* wurtzite AlN, complex formed by silicon at the aluminum position and lithium at the aluminum position, charge state -1: r2SCAN (remark: such values missed their lab check) initial-state N 1s core-level shift ΔE<sub>B</sub> with respect to the perfect crystal for the atom at 3.4 Å from the defect centre -1.67 eV